Computed values

O-transfer step from adsorbed O3 to the Ir(211) surface, O3* → O2* + O* / optB88-vdW//rev-vdW-DF2 (remark: the same calculation in rev-vdW-DF2 missed its lab check; a stray imaginary mode, so a lower structure may lie near; it probably has a faster way to split; no saddle, as the path falls straight to the products) / energy barrier of the proposed pathway from the adsorbed reactant 0.00 eV
polar orthorhombic (Pca21) HfO2 with Sn on 3.12% of the cation sites, stress-free, one quasi-random Hf31SnO64 cell, single domain, axis 1 the long one and 3 along the polarization as counted from fluorite / r2SCAN (remark: not checked against measurements) / piezoelectric modulus d33 -1.9 pm/V / piezoelectric modulus d31 -4.7 pm/V / piezoelectric modulus d32 -1.6 pm/V / piezoelectric modulus d15 -4.0 pm/V / piezoelectric modulus d24 6.0 pm/V / effective d33,f of a film clamped by its substrate, along c -3.53 pm/V
reaction Cu(hfac)(vtms)* → Cu(hfac)* + vtms* on Al-terminated θ-CuAl2(001), hfac: hexafluoroacetylacetonate, vtms: vinyltrimethylsilane, SiC5H12 / harmonic transition-state theory on optB88-vdW//rev-vdW-DF2 (remark: the same calculation in rev-vdW-DF2 missed its lab check on barriers; it probably has a faster way to split; only an estimate, as no saddle converged) / base-10 logarithm of the forward reaction rate constant in s⁻¹ at 200 °C 3.7 / base-10 logarithm of the forward reaction rate constant in s⁻¹ at 300 °C 5.5 / base-10 logarithm of the forward reaction rate constant in s⁻¹ at 400 °C 6.8 / log10 of the site-normalized backward rate constant in s⁻¹ at unit coverages, 300 °C -2.8 / log10 of the reactive sticking coefficient at 300 °C 0.0
LuRhIn (space group Pnma, no. 62), geometry optimized at the r²SCAN level, axis convention b < a < c / r2SCAN + Boltzmann transport with a constant mean free path (remark: this method missed its lab check; so anisotropic that a polycrystal's value can lie far from the mean) / ordinary low-field Hall coefficient RH for B ∥ a at 295 K (negative for electrons) 4.31 ×10⁻¹⁰ m³/C / weak-field ordinary Hall coefficient at 295 K with the magnetic field along the b axis 2.38 ×10⁻¹⁰ m³/C / low-field ordinary RH (295 K, H ∥ c) 2.45 ×10⁻¹⁰ m³/C / low-field ordinary Hall constant at 295 K, averaged over field directions (positive if hole-like) 3.05 ×10⁻¹⁰ m³/C
one C atom filling a monovacancy 3.7 Å beneath the Rh(100) surface, relaxed C position: off-site / rev-vdW-DF2 (remark: this method missed its lab check on pure metals) / formation energy of substitutional C at the Rh site with respect to CH4(g) − 2 H2(g) and Rh(s) 3.58 eV
HfO2 (space group P21/c), baddeleyite structure, axes a < b < c, β = 100°, in compression along [100], other stresses relaxed / PBEsol / true compressive stress at 12% compression 15.5 GPa / true compressive stress at 13% compression 15.3 GPa / true compressive stress at 14% compression 14.7 GPa
clean (0001) surface of ruthenium, reaction [C5H5N]* + Ru(chd)(CO)3 → [C5H5N]Ru(chd)(CO)2* + CO (Ru(chd)(CO)3 = tricarbonyl(1,3-cyclohexadiene)ruthenium) at a full inhibitor layer of pyridine (bound by pyridine → pyridine*; 2.5 per nm²), in-plane cell area 1.57 nm² / r2SCAN+rVV10 / transition-state Ru–N distance (reacting atoms) 2.69 angstrom / transition-state Ru–C distance (reacting atoms) 2.95 angstrom
H/Si0.5Ge0.5(100)-(2×1) with 1 H on every dimer atom, reaction Si-H* + TiCl4 → Si-TiCl3* + HCl (ligand exchange on a hydrogen-ended surface), in-plane supercell area 1.22 nm² / r2SCAN+rVV10 (remark: not checked against measurements; one random arrangement of the alloy) / E_ads before reaction (negative = bound) -0.39 eV / E(separated products) − E(separated reactants) 1.08 eV / ΔE_rxn from the separated reactants to the adsorbed products, prior to desorption 0.87 eV / desorption energy of the gas-phase product 0.21 eV
gas-phase dissociative electron attachment e⁻ + ZnH(NEtMe) → ZnH + NEtMe⁻ / ωB97M-V//ωB97X-D3(BJ) (remark: not checked against measurements) / thermochemical threshold Eth(0 K) 2.41 eV
RhSi (space group Pnma, no. 62), freestanding [010]-oriented nanowire, 0.75 nm in diameter,, 10-atom Rh5Si5 repeat unit / PBEsol + non-self-consistent spin-orbit coupling on rescaled r2SCAN geometries (remark: functionals differ widely on its moments; its moments gain little, and may vanish with more k-points) / Fermi-level DOS per atom 0.582 states/(eV atom)
ordered Hf0.5Zr0.5O2 (space group Pc, no. 7), complex of the O vacancy and substitutional N on the O site (VO–NO), alloy with ordered site occupancies, energetically preferred defect structure taken separately for each charge / r2SCAN (remark: the supercell may bias an open shell's anisotropy; not checked against measurements) / P_min (q = 0), lowest principal value of the elastic dipole tensor Pij (P > 0 for expansion) -3.2 eV / middle principal value of the elastic dipole tensor Pij at q = 0 (positive = expands the crystal) 0.8 eV / elastic dipole tensor, max. principal value (q = 0, > 0 for expansion) 4.3 eV
splitting of gaseous HfO⁻ into a neutral hafnium atom and a singly charged oxygen anion / ωB97M-V//ωB97X-D3(BJ) (remark: not checked against measurements; includes a large, rough spin-orbit shift; an atom's spin-orbit lowering may be too small) / reaction energy for dissociation at 0 K 7.26 eV
ZnEt2 adsorbed on Ge(100)-(2×1), with one OH and one H on each dimer, and every OH on the same side of the row, undissociated, 0.78 molecules/nm² / r2SCAN+rVV10 (remark: at best metastable, as a reacted form is lower in r2SCAN+rVV10) / Q_Bader(adsorbate), net -0.01 e / adsorbate-induced shift of the vacuum level 0.30 eV
InGaZnO4 (amorphous, low density, 4.75 g/cm³), In atom (bonded to 5 O; to 4 O without the defect; 3.38 Å from the defect) at interstitial H (charge +1; as a hydroxyl; nearest metals Ga at 2.3 Å, Ga at 2.6 Å, In at 2.7 Å, Ga at 2.9 Å and Ga at 3.1 Å) / HSE06 on r2SCAN geometries (remark: such values missed their lab check, which had only other elements; a learned potential made the glass; includes a lasting rearrangement of the glass) / ¹¹⁵In quadrupole coupling C_Q (eQV_zz/h) -167 MHz
6-atom Cu cluster on the Mo(110) surface, best structure from the search, no reaction with the substrate / PBEsol (remark: the same calculation in r2SCAN+rVV10 missed its lab check) / energy gain per atom on clustering of isolated adatoms (positive if clustering is favorable) 0.32 eV / energy to remove one atom from the cluster as an isolated adatom 0.46 eV / per-atom energy with the bulk metal as zero 0.02 eV / Eb = (E_slab + n E_atom − E_cluster/slab)/n 4.06 eV / E_4 + E_2 − EN (adsorbed clusters, N the total number of atoms) 0.59 eV / E_3 + E_3 − EN (adsorbed clusters, N the total number of atoms) 0.71 eV
SrAu5 (space group P6/mmm) / PBEsol (remark: not checked against measurements) / areal ballistic conductance for transport normal to the (0001) plane 0.691 ×10¹⁵ S/m² / areal ballistic conductance for transport normal to the (10-10) plane 0.421 ×10¹⁵ S/m² / areal ballistic conductance for transport normal to the (11-20) plane 0.435 ×10¹⁵ S/m² / areal ballistic conductance for transport normal to the (10-11) plane 0.614 ×10¹⁵ S/m² / mean ballistic G/A, averaged over all planes 0.537 ×10¹⁵ S/m²
pristine NiSi(010) in the Pnma setting, where b is the smallest lattice parameter, reaction [C5H14NSi]* + HfCl4 → Cl* + [C5H14NSi]HfCl3* at a full inhibitor layer of (dimethylamino)trimethylsilane (bound by SiMe3(NMe2) → SiC5H14N* + ½ H2; 0.9 per nm²), at a gas pressure of 10 Pa, in a 1.13 nm² simulation cell / transition-state theory on optB88-vdW//r2SCAN+rVV10 (remark: not checked against measurements; the product can fall back, so it assumes a further step that takes 1 s; the slab has a lower form; with estimated vibrations) / log10 of the net turnover frequency in s⁻¹ at 150 °C, neglecting competing reactions -19.3 / log10 of the net turnover frequency in s⁻¹ at 250 °C, neglecting competing reactions -15.9 / log10 of the net turnover frequency in s⁻¹ at 350 °C, neglecting competing reactions -15.2
wurtzite AlN doped with 8.33% Sc on the cation sites, σ = 0, Al44Sc4N48 SQS (one configuration), homogeneous P reversal, wurtzite → h-BN-like → inverted wurtzite / LDA (remark: not checked against measurements) / polarisation switching barrier 147.9 meV per formula unit / relative energy of the reversed state (initial state = 0, dopants not redistributed) 0.0 meV per formula unit
gaseous MoF5(NHMe), name: pentafluoro(methylamido)molybdenum / ωB97X-D3(BJ) / distance from the Mo centre to the nearest ligand F atom 1.833 angstrom / largest Mo–F separation between centre and ligand 1.848 angstrom / internuclear separation R(Mo–N) 1.902 angstrom / minimum bond angle θ(F–Mo–F) 84 ° / θ_max(F–Mo–F) 166 ° / min ∠F-Mo-N 81 °
otherwise uncovered silicon (001) surface with 2×1 periodicity, reaction CH2* → CH* + H* (decomposition of an adsorbed fragment; the group's H moves to a surface Si atom that is bonded to its site) bridging neighbouring atoms of two dimers in one row (Si and Si), in-plane supercell area 2.36 nm² / RPBE//r2SCAN+rVV10 (remark: not checked against measurements; a state with two lone dangling bonds may have a lower, spin-polarized form) / ΔrE 0.70 eV
hydrogenated amorphous silicon carbide (SiC:H) with 42% H (modelled as Si40C44H60), one triplet O2 molecule, at one cell's bottleneck, centred 1.66 Å from the nearest atom of the undisturbed glass, closest contact O to H 1.99 Å / transition-state theory on r2SCAN+rVV10 (remark: not checked against measurements; the glass is a bond-switching model; the search can miss sites where the gas takes an electron or reacts; uncertain by an order of magnitude or more; a real film may be far more permeable) / log10 of that cell's dilute-gas permeability in mol/(m s Pa) at 25 °C -29.6 / log10 of that cell's dilute-gas permeability in mol/(m s Pa) at 200 °C -24.3 / log10 of that cell's dilute-gas permeability in mol/(m s Pa) at 400 °C -21.5
non-crystalline WO3 bearing 4.1 surface OH per nm² to mimic the native oxide of W metal in comparison with non-crystalline SiO2 bearing 4.1 surface OH per nm², initial uptake of (benzene)(1,3-cyclohexadiene)ruthenium with no inhibitor, at 10 Pa precursor / transition-state theory on optB88-vdW//r2SCAN+rVV10 (no better than guessing on published processes) (remark: r2SCAN+rVV10 missed its lab check on sticking probabilities; first steps on ideal surfaces, not a film's selectivity; one patch of a glass that a learned potential made; the limits are for a further step that takes 1 s or no time; the slab has a lower form; this approach missed its lab check on selectivity; uptake on SiO2 may be too low; uptake on oxidised W may be too low) / log₁₀ of uptake rate on oxidized W over SiO2 (lower limit, 150 °C) -5.4 / log₁₀ of uptake rate on oxidized W over SiO2 (lower limit, 250 °C) -7.5 / log₁₀ of uptake rate on oxidized W over SiO2 (lower limit, 350 °C) -7.9 / upper limit of lg(R_W,ox/R_SiO2) at T = 150 °C 1.1 / upper limit of lg(R_W,ox/R_SiO2) at T = 250 °C 4.5 / upper limit of lg(R_W,ox/R_SiO2) at T = 350 °C 6.8
the aqueous cleavage of the Si-Si bond of SiH2(OH)-SiH2OH (a cluster model of silicon) by water, 3 further explicit waters, in pure water, associative path / ωB97M-V/SMD//B3LYP-D4 (remark: this method missed its lab check; in ωB97M-V/SMD it lies below a neighboring minimum, so is no barrier from that side) / Gibbs free energy of the first transition state (Si-O bond formation and 2 H transfers) relative to the separated reactants at 25 °C 87.8 kJ mol⁻¹
the gas-phase reaction GeH3(NEtMe) → GeH4 + MeN=CHMe / transition-state theory on ωB97M-V//PBE0-D3(BJ) (remark: not checked against measurements) / log10 of the high-pressure-limit rate constant in s⁻¹ at 200 °C -20.8 / log10 of the high-pressure-limit rate constant in s⁻¹ at 300 °C -14.7 / log10 of the high-pressure-limit rate constant in s⁻¹ at 400 °C -10.5
a-In–Ga–Zn–O with cation ratio In:Ga:Zn = 1:1:2, O atom (neighbours Zn at 1.94 Å (which has 4 O), Zn at 1.97 Å (4 O), In at 2.17 Å (6 O)), pristine structure from quench run 1, 1 eV line broadening, absolute energy scale set by the measured peak of ZnO / LAK with a full core hole on r2SCAN geometries (remark: such values missed their lab check; a learned potential made the glass) / leading-edge position of the O K-edge XAS at σ_abs = 0.25 Mb 531.31 eV / O K-edge XAS centroid (528–548 eV) 538.12 eV / photon energy of the 1st of 3 absorption maxima at the oxygen K edge 533.7 eV / energy position of oxygen K-edge XANES peak 2 of 3 537.9 eV / O K-edge XANES peak position (peak 3 of 3) 544.9 eV
AlSb, substitutional C on the Al site (CAl), +1 charge state, excluding phonon scattering by free carriers / PBEsol (partly with r2SCAN force constants) + T-matrix and Boltzmann transport (remark: the same calculation in r2SCAN missed its lab check on dopants that give free carriers; the defect's scattering is probably a little low) / defect concentration nd that lowers κL by 10% at 300 K 1.1e+19 cm^-3 / defect concentration nd that lowers κL by 50% at 300 K 2.2e+20 cm^-3
gas-phase reaction e + LaCl2(SH) → LaCl(SH) + Cl⁺ + 2e / B2GP-PLYP-D3(BJ)//ωB97X-D3(BJ) (remark: not checked against measurements) / thermochemical threshold Eth(0 K) 18.14 eV
GaAs (space group F-43m, no. 216), ordered alloy formed by replacing 1 out of every 8 Ga atoms with Be, Ga7BeAs8 (F-43m), uncharged cell, stretched in the [111] direction with all other strains free to relax / PBEsol / σ_true at 1% tensile strain 1.11 GPa / σ_true at 2.5% tensile strain 2.75 GPa / σ_true at 5% tensile strain 5.40 GPa / σ_true at 7.5% tensile strain 7.91 GPa / σ_true at 10% tensile strain 10.2 GPa / σ_true at 12.5% tensile strain 11.9 GPa
NiAl (space group Pm-3m, no. 221), unsupported (111) film with a thickness of 0.41 nm, made, thickness 5 atomic layers, two Al-terminated surfaces, T = 300 K, I ∥ [1-21] / PBEsol on rescaled r2SCAN geometries (remark: not checked against measurements) / ballistic-limit G/W 4.71 G₀/nm / area-specific ballistic conductance G_bal/A 0.884 ×10¹⁵ S/m² / ballistic conductance per area normalized to the bulk value 0.843 / electrical conductivity normalized to the bulk value for the same constant relaxation time 0.888
a-SiO2 slab with 4.1 surface OH per nm², reaction O-H* + Hf(OiPr)4 → O-Hf(OiPr)3* + iPrOH (Hf(OiPr)4 = tetraisopropoxohafnium) at a full inhibitor layer of (dimethylamino)trimethylsilane (bound by SiMe3(NMe2) + H* → SiC3H9* + C2H7N; 2.8 per nm²), at a gas pressure of 10 Pa, in a 1.45 nm² simulation cell / transition-state theory on r2SCAN+rVV10 (remark: not checked against measurements; one patch of a glass that a learned potential made; the slab has a lower form; with estimated vibrations) / log10 of the net turnover frequency in s⁻¹ at 150 °C, neglecting competing reactions -10.7 / log10 of the net turnover frequency in s⁻¹ at 250 °C, neglecting competing reactions -9.9 / log10 of the net turnover frequency in s⁻¹ at 350 °C, neglecting competing reactions -9.3
the gas-phase dissociative electron attachment e⁻ + Al(SH)3 → Al(SH)2 + SH⁻ / ωB97M-V//ωB97X-D3(BJ) (remark: not checked against measurements) / thermochemical threshold Eth(0 K) 1.75 eV
rock salt AlN with B on 8.33% of the cation sites, stress-free, one quasi-random Al44B4N48 cell / LDA (remark: the same calculation in r2SCAN+rVV10 missed its lab check) / energy referenced to the wurtzite polymorph 292.6 meV per formula unit